First-principles data

Calculations on MgCr2O4 (Fd-3m) with r2SCAN+U yield a stabilisation energy of non-collinear magnetic order with respect to the lowest-energy collinear order of 0.0 meV per magnetic atom, a non-collinear energy gain ΔE at fixed cell and atomic positions of 0.0 meV per magnetic atom, an energy gain of noncoplanar order over the lowest coplanar or collinear state of 0.0 meV per magnetic atom, an energy lowering from the trial's own spin structure to the most stable one found, whether collinear or non-collinear of 0.0 meV per magnetic atom, a m<sub>net</sub> per magnetic atom (spins free to rotate) of 0.00 μB and a magnetisation with non-collinear order allowed of 0.00 T.
With r2SCAN+U, we obtain for MnSnGeO<sub>6</sub> (P312) a stabilisation energy of non-collinear magnetic order with respect to the lowest-energy collinear order of 0.0 meV per magnetic atom, a non-collinear energy gain ΔE at fixed cell and atomic positions of 0.0 meV per magnetic atom, an energy gain of noncoplanar order over the lowest coplanar or collinear state of 0.0 meV per magnetic atom, an energy lowering from the trial's own spin structure to the most stable one found, whether collinear or non-collinear of 0.0 meV per magnetic atom, a m<sub>net</sub> per magnetic atom (spins free to rotate) of 0.00 μB and a magnetisation with non-collinear order allowed of 0.00 T.
With r²SCAN, we obtain for TiRu<sub>2</sub>O<sub>6</sub> (P2<sub>1</sub>/c) a stabilisation energy of non-collinear magnetic order with respect to the lowest-energy collinear order of 0.0 meV per magnetic atom, a non-collinear energy gain ΔE at fixed cell and atomic positions of 0.0 meV per magnetic atom, an energy gain of noncoplanar order over the lowest coplanar or collinear state of 0.0 meV per magnetic atom, an energy lowering from the trial's own spin structure to the most stable one found, whether collinear or non-collinear of 4.8 meV per magnetic atom, a m<sub>net</sub> per magnetic atom (spins free to rotate) of 0.00 μB and a magnetisation with non-collinear order allowed of 0.00 T.